{"formula": "α-cristobalite SiO₂(101) with a single-silanol density of 4.9 nm⁻²", "case": "band of the antisymmetric C-H stretch of CH2 bonded to C and N (2 modes per cell) at the reacting site after the step O-SiMe3* + SiH2(NEt2)2 → O-SiH2(NEt2)* + SiMe3(NEt2) (earlier: SiMe3(NMe2) binds at O-H and loses NMe2 as HNMe2), cell covering 1.6 square nanometres", "xc": "rev-vdW-DF2", "remark": "such values missed their lab check in r2SCAN+rVV10; the product may have lower forms", "harmonic band position averaged over modes with intensities as weights [cm^-1]": 2983}